First-principles data

Compound  Case  Method  Remark  Result
W_Se in free-standing monolayer 2H-MoSe₂  -  r²SCAN+rVV10  such values missed their lab check  charge-state transition level (+2/+1) referenced to the VBM -0.41 eV; charge-state transition level (+2/+1) under the CBM 1.98 eV; defect level ε(+2/+1) with respect to the vacuum level -5.99 eV; charge-state transition level (+1/0) referenced to the VBM 0.48 eV; charge-state transition level (+1/0) under the CBM 1.09 eV; defect level ε(+1/0) with respect to the vacuum level -5.10 eV
rock-salt PbSe  gadolinium atom occupying a lead lattice site  HSE06 + a hydrogenic model with r²SCAN's band mass  spin-orbit coupling matters here, and is left out; this method missed its lab check; 4f levels left out  charge-state transition level (+1/0) referenced to the VBM 0.72 eV; charge-state transition level (+1/0) under the CBM 0.00 eV